First-principles data

Compound, System, Method, Remark, Result
bare monoclinic ZrO2(-111), "ordered monolayer of the carboxylic acid C8H8O2 (R-COOH → RCOO* + H*, R = benzyl, H* on a surface anion), 4.51 molecules per nm², 2 per cell", BEEF-vdW on rev-vdW-DF2 geometries, not checked against measurements, "reaction energy per molecule (from the uncoated surface and the gas, negative if favourable) -1.72 eV"
bare Al(111) surface, "ordered monolayer of the phosphonic acid C7H9O3P (R-PO(OH)2 → RPO3H* + ½ H2, R = benzyl), grafting density 4.84 molecules/nm², 2 per simulation cell", r²SCAN+rVV10 on rev-vdW-DF2 geometries, not checked against measurements; a thicker slab binds a little more weakly, "reaction energy per molecule (from the uncoated surface and the gas, negative if favourable) -2.69 eV"
bare Ni(111) surface, "ordered monolayer of the phosphonic acid C18H39O3P (R-PO(OH)2 → RPO3H* + ½ H2, R = octadecyl), grafting density 3.21 molecules/nm², 1 per simulation cell", BEEF-vdW on rev-vdW-DF2 geometries, not checked against measurements, "reaction energy per molecule (from the uncoated surface and the gas, negative if favourable) -2.12 eV; work function of the uncoated surface 5.26 eV"
"hydroxylated wurtzite ZnO(0001), with 5.6 bridging OH per nm²", "ordered monolayer of the silanetriol C8H20O3Si (O-H* + R-Si(OH)3 → O-Si(OH)2R* + H2O, R = octyl), grafting density 3.7 molecules/nm², 2 per simulation cell", BEEF-vdW on rev-vdW-DF2 geometries, "not checked against measurements; the polar slab has an unscreened field; the silanes aren't cross-linked; protons moved, so the layer isn't quite the equation's product; includes a rearrangement of the surface", "reaction energy per molecule (from the uncoated surface and the gas, negative if favourable) -1.71 eV"